Calculated properties

r2SCAN meta-GGA run on Ag2SnSbTe4 [P2/m, No. 10] finished: density of states within about 0.4 eV of the Fermi energy = 0.275 states/eV per atom
N12 run on La2IrPd [P2_1/m, No. 11], (010) facet, thickness t = 4.4 Å finished: WF = 1.98 eV
r2SCAN meta-GGA run on CrRh2 [P6_3/mmc, No. 194], (0001) facet, thickness t = 6.4 Å finished: density of states within about 0.2 eV of the Fermi energy = 0.671 states/eV per atom
HSE06 hybrid DFT run on Sr2LaSc3Sn2O12 [R3, No. 146] finished: energy of mixing ΔE_mix (reference states: SrLa2SnO6 and SrSc2SnO6, both in space group R3) = -23.09 meV atom⁻¹
MS-B86bl run on TlCdAsBr6 [P312, No. 149], neutral Br interstitial (Br_i), simulation box of 27 atoms finished: theoretical largest energy gap near the Fermi level = 2.468 eV, theoretical highest occupied to lowest unoccupied eigenvalue gap = 0.000 eV
r2SCAN meta-GGA run on LaAu2, (110) film, about 8 Å thick finished: density of states within about 0.2 eV of the Fermi energy = 0.725 states/eV per atom
PET-OMat-S (machine-learned potential) run on ordered Cd0.5Mg0.25Zn0.25S0.25Te0.75 [Cm, No. 8] finished: volume per atom = 31.5 A^3/atom
HSE06 hybrid DFT run on kononovite (NaMgSO4F), neutral antisite Mg on the Na sublattice (Mg_Na), simulation box of 32 atoms finished: theoretical largest energy gap near the Fermi level = 6.957 eV, theoretical highest occupied to lowest unoccupied eigenvalue gap = 0.000 eV
HSE06 hybrid DFT run on LiFeMoO4Cl [P21/m] (remark: doubtful) finished: theoretical largest energy gap near the Fermi level = 2.652 eV
r2SCAN meta-GGA run on Ba4Sr4Ca5 [P-1, No. 2] finished: density of states within about 0.4 eV of the Fermi energy = 1.391 states/eV per atom
rMS-RPBEl run on Ca2GeS4 [Fddd], (001) surface, 11.3 Å film finished: ionization energy = 6.10 eV
HSE06 hybrid DFT run on Sc6Al2CO [Fm-3m, No. 225], Ga on the Al site (Ga_Al), 1 of 8 replaced finished: energy of substitution = -0.36 eV
HSE12s run on V2Ir3Al [P4/mmm, No. 123], Cd on the Al site (Cd_Al), 1 of 4 replaced finished: density of states within about 0.4 eV of the Fermi energy = 0.625 states/eV per atom
DFT-LDA run on BiSbSe3 [Pmn2_1, No. 31], 2D form, 2-layer slab finished: electron affinity χ = 4.75 eV
LDA (VWN) run on ZrGa2 [Cmmm] finished: density of states within about 0.4 eV of the Fermi energy = 0.366 states/eV per atom
HSE06 hybrid DFT run on NaHCl2 [Pnnm, No. 58] finished: volume per atom = 21.5 A^3/atom
MACE-MPA-0 (machine-learned potential) run on Sc3Ti2TaN6 [C2/m, No. 12], neutral Ti vacancy (V_Ti), 36-atom cell, μ_i = μ_i(pure element) finished: defect formation enthalpy ΔH_f = 3.53 eV
DFT (PBEsol) run on NbMnIrAl [F-43m, No. 216], (110) facet, thickness t = 10.7 Å finished: net spin moment = 0.33 μB/atom
HSE06 hybrid DFT run on ordered Cd0.2Hg0.2Zn0.6Te [Cm, No. 8], neutral Te vacancy (V_Te) (site 2 of 5), simulation box of 30 atoms (remark: doubtful: the cell, or its vacuum, may be too small for this result) finished: theoretical largest energy gap near the Fermi level = 0.881 eV, theoretical highest occupied to lowest unoccupied eigenvalue gap = 0.881 eV
HSE06 hybrid DFT run on BaPtSnGe2 [I4mm, No. 107], neutral antisite Ge on the Pt sublattice (Ge_Pt), 25-atom cell, μ_i = μ_i(pure element) (remark: doubtful: it includes the strain energy of another functional's geometry) finished: defect formation enthalpy ΔH_f = 2.12 eV
r2SCAN meta-GGA run on Ca3Ni2Sn4 [C2/m, No. 12] finished: lattice constant a = 11.20 angstrom, unit-cell parameter b = 4.574 angstrom, c-axis lattice parameter = 8.668 angstrom, theoretical density = 5.524 g/cm³, mean nearest-neighbour distance = 2.725 angstrom, conventional unit-cell parameter β = 105.2 degrees
DFT (PBEsol) run on Zn3Se2Te [Cc, No. 9] finished: formation energy from the elements = -0.57 eV atom⁻¹
r2SCAN+D3(BJ)-ATM run on CsK2Li3Se3O12 [Imm2] (remark: doubtful: the cell and its end members may not have kept one structure) finished: energy of mixing ΔE_mix (reference states: CsLiSeO4 and KLiSeO4, both in space group F-43m) = -3.771 meV atom⁻¹
r2SCAN meta-GGA run on Nb5Ge [Cmmm, No. 65], (010) facet, thickness t = 6.8 Å finished: WF = 4.97 eV
DFT (PBEsol) run on AuAg4Al [Cmmm, No. 65], neutral Ag vacancy (V_Ag) (site 1 of 2), simulation box of 36 atoms finished: density of states within about 0.4 eV of the Fermi energy = 0.301 states/eV per atom
HSE06 hybrid DFT run on Sn5PbO8 [P2/m, No. 10] finished: median photon energy of the optical transitions = 6.039 eV
r2SCAN meta-GGA run on Ta3W [R-3m], neutral H interstitial, 32-atom cell finished: density of states within about 0.4 eV of the Fermi energy = 0.983 states/eV per atom
r2SCAN+SOC run on BaPt2GeBi [P2_1/m, No. 11] finished: formation energy from the elements = -0.70 eV atom⁻¹
PET-OMat-S (machine-learned potential) run on KGaSe2 [C2/c, No. 15], (001) facet, thickness t = 16.1 Å finished: surface energy γ = 0.26 J/m2
r2SCAN+rVV10 run on Ir2Pt [Cmcm, No. 63], Co on the Pt site (Co_Pt), 1 of 12 replaced (remark: doubtful) finished: total spin magnetic moment of the cell = 3.182 μB
r2SCAN meta-GGA run on CaMg5P4 [P-3m1], neutral P vacancy (next to 3 Ca and 4 Mg), 40-atom cell, from the pure elements finished: defect formation enthalpy ΔH_f = 4.25 eV
HISS run on BaSrHfS4 [Cmmm, No. 65] finished: theoretical band gap E_g = 1.92 eV